formula; symmetry; system; functional; result
hexagonal Li2TaNbO4; P-6m2, No. 187; superlattice, 1/1 stacking; MACE-MPA-0 (machine-learned potential); cell volume per atom 10.0 A^3/atom
orthorhombic RbO; Cmce, No. 64; -; mBEEF; cell volume per atom 23.1 A^3/atom
hexagonal MoP; -; -; PBEsol+DMFT; "long-time d-shell moment in the paramagnet (maximum over sites) 0.074 μ_B; maximum equal-time d-shell moment 1.716 μ_B; m*/m_band 1.091"
monoclinic ordered Ba0.5Sr0.5Sb2; Pm, No. 6; superlattice, 1/1 stacking; PET-OMat-S (machine-learned potential); "G_H 17.10 GPa; VRH Young's modulus 42.91 GPa; highest zone-center phonon frequency of the computed cell 138.8 1/cm; Poisson's ratio (Hill) 0.255; longitudinal sound velocity v_l (polycrystalline) 3.022 km/s; transverse wave speed c_T in a polycrystalline solid 1.734 km/s"